Crystal; System; Method; Remark; Result
amorphous SiO2 with 4.1 OH per 100 Å² of surface; "reaction [CHO2]* + Hf(NMe2)4 → NMe2* + [CHO2]Hf(NMe2)3 (Hf(NMe2)4 = tetrakis(dimethylamido)hafnium) at a full inhibitor layer of HCOOH (bound by HCOOH + OH* → CHO2* + H2O; 4.1 per nm²), less one molecule per cell,, 1.45 nm² cell, gas at 10 Pa"; transition-state theory on r²SCAN+rVV10; "not checked against measurements; a higher saddle may lie on the way; one patch of a glass that a learned potential made; the slab has a lower form; with estimated vibrations"; "log10 of the net rate per site in s⁻¹ at 150 °C, ignoring competing reactions -4.0; log10 of the net rate per site in s⁻¹ at 250 °C, ignoring competing reactions -4.3; log10 of the net rate per site in s⁻¹ at 350 °C, ignoring competing reactions -4.4"
clean (0001) facet of Ru; "reaction Hf(NMe2)4 → C8H23HfN4* + H* (by C-H scission; Hf(NMe2)4 = tetrakis(dimethylamido)hafnium) at a full inhibitor layer of trimethylamine (bound by NMe3 → C3H8N* + ½ H2; 3.2 per nm²), less one molecule per cell,, 1.57 nm² cell, gas at 10 Pa"; transition-state theory on optB88-vdW//r²SCAN+rVV10; "not checked against measurements; assumes that the H is carried off; with estimated vibrations"; "log10 of the net rate per site in s⁻¹ at 150 °C, ignoring competing reactions -1.7; log10 of the net rate per site in s⁻¹ at 250 °C, ignoring competing reactions -2.7; log10 of the net rate per site in s⁻¹ at 350 °C, ignoring competing reactions -3.3"
amorphous Si3N4 with 4.3 NH2 and 4.3 NH per 100 Å² of surface; "reaction C5H9O2* + H2O → tBuCOOH + OH* at a full inhibitor layer of pivalic acid (bound by tBuCOOH + NH2* → C5H9O2* + NH3; 3.4 per nm²), 1.16 nm² cell, gas at 10 Pa"; transition-state theory on r²SCAN+rVV10; "this method missed its lab check on layers' densities and losses; a higher saddle may lie on the way; its edge-sharing tetrahedra may be unusually reactive; one patch of a glass that a learned potential made; the loss may only thin the layer; the slab has a lower form"; "log10 of the net rate per site in s⁻¹ at 150 °C, ignoring competing reactions -6.9; log10 of the net rate per site in s⁻¹ at 250 °C, ignoring competing reactions -5.7; log10 of the net rate per site in s⁻¹ at 350 °C, ignoring competing reactions -4.8; log10 of the net rate per site in s⁻¹ at 450 °C, ignoring competing reactions -4.2"
clean (110) facet of W; reaction Ru(acac)2(CO)2 → Ru(acac)(CO)2* + acac* (Ru(acac)2(CO)2 = bis(acetylacetonato)dicarbonylruthenium), 1.48 nm² cell, gas at 10 Pa; transition-state theory on optB88-vdW//r²SCAN+rVV10; "r2SCAN+rVV10 missed its lab check on sticking probabilities; crowded by its periodic images; the adsorbed molecule has a nearly broken bond; the product can fall back, so it assumes a further step that takes 1 s; the saddle covers only part of the step"; "log10 of the net rate per site in s⁻¹ at 150 °C, ignoring competing reactions 0.6; log10 of the net rate per site in s⁻¹ at 250 °C, ignoring competing reactions 0.3; log10 of the net rate per site in s⁻¹ at 350 °C, ignoring competing reactions 0.1; log10 of the net rate per site in s⁻¹ at 450 °C, ignoring competing reactions 0.0"